Computed values

## carbon atom adsorbed on the (100) surface of rhodium, C coverage 1.7 atoms/nm², lowest-energy site
rev-vdW-DF2 results
height of C above the clean surface's top atoms: 0.27 Å
distance from C to the nearest Rh: 1.99 Å
Bader charge of C: -0.51 e

## the gas-phase dissociative electron attachment e⁻ + SiF3(OMe) → SiF2(OMe) + F⁻
PBE0-D3(BJ)//ωB97X-D3(BJ) results
remark: not checked against measurements
thermochemical threshold energy at 0 K: 3.54 eV